Simulation summary

Formula	Symmetry	System	Theory	Remark	Equilibrium activation energy Q for diffusion via Si vacancies in the Mo-rich limit, measured from its lowest-energy site [eV]	Equilibrium Ea for Si-vacancy-assisted diffusion from the ground-state site, Si-rich [eV]
MoSi2	I4/mmm	Zn in solid solution, rich limits from the elemental reference phases or the onset of spontaneous vacancy formation, neglecting secondary compound phases	RPBE on r²SCAN geometries	the same calculation in r2SCAN missed its lab check; may not be converged with the cell's size; this route is in doubt	2.30	2.99